We ran r2SCAN meta-GGA on Ru$_{7}$Ta (P$\bar{6}$m2, hexagonal) and found that its logarithmic average phonon frequency ω$_{log}$ in r2SCAN is 19.9 meV, its λ$_{L}$ (clean limit, r2SCAN) is 44 nm, its clean-limit coherence length (r2SCAN) is 46 nm, its relative width of the superconducting gap distribution on the Fermi surface (r2SCAN functional) is 34 % and its λ$_{ep}$⟨(ħω)²⟩ with the r²SCAN functional is 333 meV².

We ran r2SCAN meta-GGA on CaSnN2 (R-3m) and found that its net magnetization is 0.00 μB/atom.

When In$_{2}$NbRuSn$_{3}$ (Cmce, orthorhombic) is calculated with r2SCAN meta-GGA, the formation energy is -0.11 eV atom⁻¹.

We ran AFQMC on cohesion (with the RPA's size correction) on boron nitride (P6$_{3}$/mmc, hexagonal) and found that its AFQMC atomization energy per atom is 6.78 eV atom⁻¹ and its proportion of the cohesion energy arising from correlation effects is 27 %. In the lab, it shows a cohesive energy of 6.6 eV per atom (hexagonal).

When AlPO4 (R3m) is calculated with HSE06 hybrid DFT, the computed band gap is 7.00 eV. Measurements on AlPO4 (phase not stated) find an optical gap of 8.1 eV.

When Ca$_{14}$I$_{14}$Li$_{6}$P$_{6}$S (P$\bar{3}$, trigonal) is calculated with HSE06 hybrid DFT, the computed band gap is 2.72 eV.

When HgNbSe3 (P1) is calculated with r2SCAN+rVV10 (remark: the magnetic order is undecided), the net magnetization is 0.17 μB/atom.

We ran HSE06 hybrid DFT on CoFO$_{2}$Sr (P2$_{1}$, monoclinic) and found that its net magnetization is 0.00 μB/atom.

When HfNZn (Pc, monoclinic) is calculated with r2SCAN meta-GGA, the mean atomic volume is 12.8 A^3/atom.

When Fr$_{4}$SnTe$_{4}$ (P$\bar{4}$3m, cubic) is calculated with r2SCAN+rVV10, the formation energy is -0.96 eV atom⁻¹.

When Li$_{5}$N$_{2}$Ni (P6/mmm, hexagonal) is calculated with r2SCAN meta-GGA, the maximum local moment m$_{max}$ is 0.73 Bohr magnetons, the magnetization is 0.14 T, the Fermi-level spin polarization magnitude is 97 % and the ferromagnetic stabilization energy relative to the lowest competing magnetic order is 7 meV per magnetic atom.

When CaHg$_{2}$O$_{3}$ (C2/m, monoclinic) is calculated with r2SCAN meta-GGA, the net magnetization is 0.00 μB/atom.